Computed values

Q: What does DFT (LDA) give for CdTl₄P₄S in R3m, rhombohedral?
A: The formation energy is 0.04 eV per atom.

Q: What does TM give for Hf₄N in Pm3̄m, cubic?
A: The formation energy is -0.76 eV per atom.

Task: estimate the SCAN result for Sn₂PbSi₅ in Cmm2, orthorhombic.
Answer: formation energy 0.23 eV per atom

Task: estimate the DFT (PBEsol) result for ordered RhAsSe₀.₇₅S₀.₂₅ in R3, rhombohedral.
Answer: formation energy -0.64 eV per atom

Task: estimate the DFT (r2SCAN) result for In₂Al₂N₃As in Pm, monoclinic.
Answer: formation energy -0.48 eV per atom

Q: What does DFT (PBEsol) give for Cu₂ZnSiS₂Se₂ in Fmm2, orthorhombic?
A: The formation energy is -0.48 eV per atom.

Q: What does r²SCAN+rVV10 give for Ti6AlGaC2 in Fm-3m (remark: doubtful: it includes the strain energy of another functional's geometry)?
A: The formation energy is -0.70 eV per atom.

Task: estimate the rev-vdW-DF2 result for YAgS₂ in P4̄2₁m, tetragonal (remark: doubtful: it includes the strain energy of another functional's geometry).
Answer: formation energy -1.49 eV per atom

Task: estimate the DFT (PBEsol) result for Li₂AgAsS₄ in I4̄2m, tetragonal.
Answer: formation energy -0.59 eV per atom

Q: What does r²SCAN+D3(BJ) give for BaZnOSe in P6₃mc, hexagonal?
A: The formation energy is -1.99 eV per atom.

Q: What does DFT (PBEsol) give for ordered Na₀.₅Li₀.₅BeP in P3̄m1, trigonal?
A: The formation energy is -0.50 eV per atom.

Task: estimate the PET-OMat-S (machine-learned potential) result for TiW₂MoSi₈ in Cmmm, orthorhombic.
Answer: formation energy -0.39 eV per atom